Simulation summary

compound & symmetry & case & functional & cutoff frequency for 50% of the phonon heat transport [cm⁻¹] & cutoff frequency for 90% of the phonon heat transport [cm⁻¹] \\
\hline
CaGeSeO$_6$ & P312, trigonal & at a temperature of 600 K & r2SCAN & 101 & 254 \\
Ba2MgBiSb & Cmc21 & at 600 K & r2SCAN+rVV10 & 28 & 70 \\
Zn2CoWO6 & R3 & T = 300 K & r2SCAN+U & 69 & 274 \\
InS (indium sulfide) & Pnnm, orthorhombic & at a temperature of 300 K & r2SCAN & 32 & 84 \\
Cu$_2$HgSiTe$_2$Se$_2$ & C2, monoclinic & at a temperature of 300 K & r2SCAN+rVV10 & 21 & 76 \\
LiMnPO$_4$ & Cmcm, orthorhombic & at a temperature of 300 K & r2SCAN+U & 88 & 202 \\
LiSm2OsO6 & P21/c & at 300 K & r2SCAN & 50 & 128 \\
ZnTeO3 & Pbca & at 300 K & r2SCAN & 34 & 128 \\